Y5Zn (space group P4/mmm) | DFT (r2SCAN) | ρλ product along the least favorable axis 228 ×10⁻¹⁶ Ω m²
Ca3Pt2Sn4 (space group C2/m) | DFT (r2SCAN) | ρλ product along the least favorable axis 34.1 ×10⁻¹⁶ Ω m²
CaCuGa (space group Imm2, no. 44) | DFT (r2SCAN) | ρλ product along the least favorable axis 28.8 ×10⁻¹⁶ Ω m²
Mn<sub>2</sub>Si (space group Immm, no. 71) | DFT (r2SCAN) | ρλ product along the least favorable axis 20.7 ×10⁻¹⁶ Ω m²
Y<sub>2</sub>Pd<sub>5</sub>Ag (space group I4/mmm, no. 139) | DFT (r2SCAN) | ρλ product along the least favorable axis 24.3 ×10⁻¹⁶ Ω m²
Pd2Cu (space group P63/mmc) | DFT (r2SCAN) | ρλ product along the least favorable axis 16.3 ×10⁻¹⁶ Ω m²
La2NiPd4Ga3 (space group P-4m2) | DFT (r2SCAN) | ρλ product along the least favorable axis 27.2 ×10⁻¹⁶ Ω m²
Rh<sub>2</sub>PtGa<sub>3</sub> (space group P-3m1, no. 164) | DFT (r2SCAN) | ρλ product along the least favorable axis 12.1 ×10⁻¹⁶ Ω m² | degree of transport spin polarisation 6 %
Nb5PdAu4 (space group P4/mmm) | DFT (r2SCAN) | ρλ product along the least favorable axis 16.5 ×10⁻¹⁶ Ω m²
Mg<sub>6</sub>CuAg (space group I4/mmm, no. 139) | DFT (r2SCAN) | ρλ product along the least favorable axis 12.9 ×10⁻¹⁶ Ω m²
Ta<sub>5</sub>Al<sub>3</sub>C (space group P6<sub>3</sub>/mcm, no. 193) | DFT (r2SCAN) | ρλ product along the least favorable axis 36.0 ×10⁻¹⁶ Ω m²
SrAg<sub>5</sub>Sn<sub>2</sub> (space group Immm, no. 71) | DFT (r2SCAN) | ρλ product along the least favorable axis 17.5 ×10⁻¹⁶ Ω m²